a shorted capacitor of wurtzite Al0.67Sc0.33N (0001) between Pt(001) electrodes, 8 cation planes thick, ordered alloy with zigzag chains of the rarer cation, fcc Pt strained to fit the film, abrupt single-domain model, at the interface that the polarization points away from
functional: r2SCAN+rVV10
remark: not checked against measurements; the electrode is strained by up to 5.8%
areal number density of film Al to electrode Pt contacts: 7.2 per nm²
shortest contact distance between film Al and electrode Pt atoms: 2.80 Å
average Al(film)–Pt(electrode) contact distance: 2.88 Å

gas-phase dissociative ionization e⁻ + nPrNH2 → NH2CH2CH2⁺ (rearranged) + CH3 + 2 e⁻, parent molecule: propylamine
functional: B2GP-PLYP-D3(BJ)//ωB97X-D3(BJ)
remark: this method's mean absolute error is over its lab check's limit
thermodynamic energy threshold E_thr at 0 K: 8.89 eV

[Sr(NH₃)(H₂O)₈]²⁺ in aqueous solution, tricapped trigonal prismatic, singlet
functional: B3LYP-D4/C-PCM with no outer waters
length of the O–H bond to the most positive H atom: 0.970 Å
zero-point energy (ZPE): 587.5 kJ mol⁻¹
CN(Sr): 9

freestanding ZrO₂ membrane with (100) faces and 6 cation layers, derived from the antipolar orthorhombic Pbca polymorph, Miller indices referred to a 10.1 × 5.3 × 5.1 Å cell, clean surface
functional: r2SCAN on r2SCAN+rVV10 geometries
remark: not checked against measurements
surface energy σ (mean of both faces): 1.88 J m-2
energy measured from that of the bulk P21/c monoclinic structure: 562.6 meV per cation
bulk energy of the parent phase with respect to monoclinic P21/c bulk: 39.8 meV per cation
absolute difference in E_vac between the top and bottom surfaces: 0.00 eV

gas-phase dissociative ionization e⁻ + InH2(NMe3) → InH(NMe3)⁺ + H + 2 e⁻
functional: B2GP-PLYP-D3(BJ)//ωB97X-D3(BJ)
remark: not checked against measurements
thermodynamic energy threshold E_thr at 0 K: 8.19 eV

the reaction CH3CHCH* → CH2CHCH* + H* on Cu(111)
functional: harmonic transition-state theory on RPBE//rev-vdW-DF2
log10 of the forward rate constant in s⁻¹ at 200 °C: -1.1
log10 of the forward rate constant in s⁻¹ at 300 °C: 1.2
log10 of the forward rate constant in s⁻¹ at 400 °C: 2.9
log10 of the reverse rate coefficient in s⁻¹ per surface site at 300 °C, for unit coverages of the reacting species: 7.8

Ta(N(CH₃)₂)5 on Si-terminated TaSi₂(101̄2)
functional: rev-vdW-DF2
longest intra-adsorbate Ta-N bond length: 2.07 Å
longest intra-adsorbate C-N bond length: 1.46 Å

the gas-phase dissociative electron attachment e⁻ + SnMeF → SnMe + F⁻
functional: B2GP-PLYP-D3(BJ)//ωB97X-D3(BJ)
remark: not checked against measurements
thermodynamic energy threshold E_thr at 0 K: 1.71 eV

a-In–Ga–Zn–O with cation ratio In:Ga:Zn = 1:1:2, O atom (bonded to 1 In and 3 Zn at 1.94 to 2.14 Å), quenched sample no. 4, free of defects
functional: r2SCAN
remark: such values missed their lab check; a learned potential made the glass
¹⁷O quadrupole coupling constant (C_Q): -1.46 MHz
quadrupolar asymmetry parameter ηQ: 0.60

glassy InGaZnO₄, In atom (with a share of the trapped electrons; neighbours O at 2.10, 2.31 and 2.43 Å; nearest metal Zn at 2.64 Å; 2.85 Å from the defect) at interstitial H (charge -1; as a hydroxyl; nearest metals Ga at 2.3 Å, Ga at 2.5 Å, Zn at 2.8 Å, In at 2.9 Å and In at 3.0 Å)
functional: HSE06 ΔSCF on r2SCAN geometries
remark: not checked against measurements; a learned potential made the glass; it may ionize in a larger cell; metals trap two of the electrons, and in HSE06 such forms are almost never as stable as charge +1; includes a lasting rearrangement of the glass; without the cell's charged background, about 0.2 eV higher per unit of positive charge
In 3d XPS binding energy shift vs. the mean over In atoms in the defect-free film: -0.51 eV

[Au(C₃H₃O₄)(OH)(H₂O)₂]⁺(aq), square planar, singlet, ligand bound by 1 carboxyl O, protonated at carboxyl O; ligand, in any protonation state: malonate
functional: B3LYP-D4/C-PCM with no outer waters
harmonic wavenumber of the highest-frequency mode: 3737 cm-1

parallel bilayer of H-MoTe2 midway between AbA BcB and AbA CaC stacking, anion sites in capitals, lowest plane first, at a biaxial strain of +4%
functional: HSE06-D3(BJ) on r2SCAN+rVV10 geometries
remark: not checked against measurements; sensitive to the layer spacing, which this method didn't relax
total energy referenced to the AbA BcB-stacked structure: 48.12 meV per unit cell

Al₇BN₈ (#8), C at the B position (CB), chemically ordered alloy
functional: r2SCAN
Bader charge of the C atom in charge state +1: 1.19 e
Bader charge of the C atom in charge state 0: 0.83 e
Bader charge of the C atom in charge state -1: 0.18 e

gas-phase silylation IrCp(CO)2 + SiH4 → Ir(SiH3)(CO)2 + CpH
functional: PW6B95-D3(BJ)//ωB97X-D3(BJ)
remark: not checked against measurements; a lower saddle may exist
relative enthalpy ΔH of the singlet TS in step 2 of 2 at 298 K (separated reactants as zero): 128.0 kJ mol⁻¹

C substituting for O in a stack of amorphous Al₂O₃ sandwiched between TiN(001) electrodes, 2.1 Å from the outermost electrode layer at interface 1, site with 3 Al + 1 Ti nearest neighbours, areal density 8.6×10¹³ cm⁻²
functional: PBEsol
remark: one site in one model
number of electrons the electrode gains from the defect, from Bader analysis: -0.77
Bader partial charge of C: -2.37 e

the gas-phase protolysis SiH2I2 + CH3OH → SiH2IOCH3 + HI
functional: transition-state theory with Eckart tunneling on ωB97M-V//ωB97X-D3(BJ)
remark: this method missed its lab check on rates; a lower saddle may exist
log₁₀ reaction probability per collision (100 °C, high-pressure limit): -11.9
log₁₀ reaction probability per collision (200 °C, high-pressure limit): -10.5
log₁₀ reaction probability per collision (300 °C, high-pressure limit): -9.6
log₁₀ reaction probability per collision (400 °C, high-pressure limit): -9.0

first intermediate in the aqueous cleavage of the Ge-Ge bond of Ge(GeH3)F2-GeH3 (a cluster model of germanium) by OH⁻, 3 further explicit waters, etchant at 1 mol/L, associative path; at this point: adduct
functional: B3LYP-D4/C-PCM
germanium–germanium separation along the bond to the leaving group: 2.445 Å
d(Ge–O) of the new bond: 1.846 Å
new bond–leaving group bond angle: 115 deg

the reaction CH2C(CH)CH2* → CH2C(C)CH2* + H* on Al-terminated RuAl(100)
functional: optB88-vdW//rev-vdW-DF2
remark: the same calculation in rev-vdW-DF2 missed its lab check; the barrier may be too low, as DFT didn't follow the whole path
activation energy from the adsorbed reactant: 1.35 eV

gas-phase dissociative electron attachment e⁻ + iPr-fmd → (CH3)2CHNCH⁻ + NiPr, parent molecule: the neutral radical of the N,N'-diisopropylformamidinato ligand
functional: B2GP-PLYP-D3(BJ)//ωB97X-D3(BJ)
remark: not checked against measurements
thermodynamic energy threshold E_thr at 0 K: 2.97 eV

a-In–Ga–Zn–O with cation ratio In:Ga:Zn = 3:1:1, In atom (neighbours O at 2.06, 2.13, 2.14, 2.16 and 2.31 Å; nearest metal Zn at 3.05 Å; 4.32 Å from the defect) at an O vacancy (charge +1; the missing O was bonded to 2 In and 2 Zn; nearest metals Zn at 1.7 Å, In at 2.1 Å, Zn at 2.3 Å, In at 2.4 Å and In at 3.8 Å)
functional: LAK on r2SCAN geometries
remark: not checked against measurements; a learned potential made the glass; it may ionize in a larger cell; the isotropic part lacks core polarization; this form is never the stable one in HSE06
¹¹⁵In hyperfine tensor average (Axx + Ayy + Azz)/3: 91.0 MHz
smallest-magnitude principal value of the ¹¹⁵In hyperfine tensor: 89.0 MHz
principal ¹¹⁵In hyperfine coupling constant of intermediate magnitude: 89.0 MHz
¹¹⁵In hyperfine coupling tensor principal component (largest in magnitude): 97.0 MHz

Pca2₁ HfO₂ with Al on 6.25% and Ta on 6.25% of the cation sites, no applied stress, one quasirandom Hf₂₈Al₂Ta₂O₆₄ supercell, lowest-energy route found for polarity inversion of 32 f.u., path unconstrained
functional: r2SCAN
remark: not checked against measurements
polarization reversal barrier: 33.8 meV per formula unit

isolated neutral Y–Cd atom pair, in the lowest electronic state located
functional: scalar-relativistic r2SCAN
highest occupied molecular orbital (HOMO) energy at r = 0.3 Å: -4.33 eV
highest occupied molecular orbital (HOMO) energy at r = 0.35 Å: -4.49 eV
highest occupied molecular orbital (HOMO) energy at r = 0.4 Å: -3.20 eV
highest occupied molecular orbital (HOMO) energy at r = 0.45 Å: -3.99 eV
highest occupied molecular orbital (HOMO) energy at r = 0.5 Å: -3.67 eV
highest occupied molecular orbital (HOMO) energy at r = 0.6 Å: -3.30 eV

Ba-doped, O-deficient tetragonal ZrO₂ (P42/nmc) with Ba on 6.25% of cation sites and compensating vacancies on 3.12% of O sites, Zr₃₀Ba₂O₆₂ SQS supercell, one configuration, matched to the polar phase's (111) plane at +2% biaxial strain, own lowest-energy orientation
functional: r2SCAN+rVV10
remark: the tetragonal cell is distorted, and is tetragonal only on average
mean Z* of Ba: 2.78 e
mean Z* of Zr: 5.39 e
mean Z* of O: -2.70 e

pyrite-type RhTe₂, structure optimized with r2SCAN
functional: LAK + Boltzmann transport with a constant mean free path
remark: the same calculation in r2SCAN missed its lab check
ordinary RH at 295 K (low-field limit, negative if electron-like): -1.79 ×10⁻¹⁰ m³/C

the reaction N2H4* → NH2NH* + H* on Ru(0001) precovered with 1.3 (EtCp) per nm², 1.59 nm² cell
functional: RPBE//rev-vdW-DF2
activation energy from the adsorbed reactant: 1.06 eV
reverse reaction barrier with respect to separately adsorbed products: 1.48 eV

W_6 on bare Si(100)-p(2×2) with tilted (buckled) dimers, lowest in energy among the heaped or upright isomers
functional: r2SCAN+rVV10
remark: an atom lies within the surface
closest W···W contact within the cluster: 2.53 Å
shortest bond length to surface Si: 2.45 Å
cluster charge by Bader (QTAIM) partitioning: 1.27 e
ms of the cluster (Hirshfeld, net): 0.5 Bohr magnetons
E_adh (vs. isolated cluster at its as-adsorbed geometry, positive if bound): 17.29 eV

a-In–Ga–Zn–O with cation ratio In:Ga:Zn = 2:2:1, In atom (bonded to 6 O at 2.12 to 2.35 Å), quenched sample no. 3, free of defects
functional: LAK on r2SCAN geometries
remark: such values missed their lab check, which had only other elements; a learned potential made the glass
C_Q(¹¹⁵In): -164 MHz

Al (#225), orientation-averaged, single crystal, diffuse surface scattering (p = 0)
functional: r2SCAN + a Boltzmann size-effect model
remark: not checked against measurements
295 K resistivity of a square nanowire, 5 nm × 5 nm cross-section: 12.5 μΩ-cm
295 K resistivity of a square nanowire, 10 nm × 10 nm cross-section: 7.35 μΩ-cm
295 K resistivity of a square nanowire, 20 nm × 20 nm cross-section: 4.74 μΩ-cm
295 K resistivity of a square nanowire, 50 nm × 50 nm cross-section: 3.14 μΩ-cm

[Al(C₃H₃O₄)(H₂O)₄]²⁺ in aqueous solution, octahedral, singlet, ligand bound by 2 carboxyl O, protonated at carboxyl O; ligand, in any protonation state: malonate
functional: B3LYP-D4/C-PCM with no outer waters
length of the O–H bond to the most positive H atom: 0.973 Å
zero-point energy (ZPE): 445.3 kJ mol⁻¹
CN(Al): 6

ligand exchange reaction [Ga(H₂O)₆]³⁺ + C₄H₄NO₂⁻ → [Ga(C₄H₅NO₂)(OH)(H₂O)₄]²⁺ + H₂O in water, ligand, in any protonation state: succinimidate
functional: PBE0-D3(BJ)/SMD//B3LYP-D4 with no outer waters
remark: the same calculation in ωB97M-V/SMD missed its lab check; the method's mean absolute error on like measurements is 8.8 log units
log10 K_assoc at T = 25 °C: 15.7

gas-phase EI fragmentation MnI(CO)₃ + e⁻ → [Mn(CO)₃]⁺ + I + 2e⁻
functional: r2SCAN-D4//ωB97X-D3(BJ)
remark: not checked against measurements; a ground state's spin is unsure
thermodynamic energy threshold E_thr at 0 K: 10.40 eV

F_O defect in a-Ga-Zn-O (Ga/Zn = 5/1), charge -1, as a fluoride ion, with two electrons trapped near it, with F bonded to Ga at 1.93 Å, Zn at 2.03 Å, Ga at 2.30 Å
functional: r2SCAN
remark: a learned potential made the glass
highest harmonic LVM wavenumber of the defect in a rigid host: 445 cm-1
net charge on that F (Bader partitioning): -0.81 e